Zn8CdMgO10 [P3m1], uniaxially strained by +1% along [1-100] | MACE-MPA-0 (machine-learned potential) | E(ε) − E(0): 0.420 meV atom⁻¹ | uniaxial tensile stress (negative in compression): 1.055 GPa